Computed values

A neutral gallium-on-aluminum antisite defect in GaAlPSb (R3m) (28-atom host supercell) was studied in DFT (PBE), where its density of states within about 0.4 eV of the Fermi level equals 0.054 states/eV per atom.
Ni<sub>4</sub>HfZrSi<sub>4</sub> (Cmmm) was studied in MACE-MPA-0 (machine-learned potential), where its elastic Debye temperature equals 452.3 K.
As measured, TiSi (Pnma) has a formation enthalpy of -164.6 kJ/mol (298 K). B27 TiSi was studied in RPBE (remark: doubtful: it includes the strain energy of another functional's geometry), where its formation energy equals -0.72 eV/atom.
Within DFT-LDA, an isolated sheet of GeIn<sub>2</sub>Te<sub>4</sub> (R3m) (2-layer) is found to have a theoretical band gap of 0.00 eV.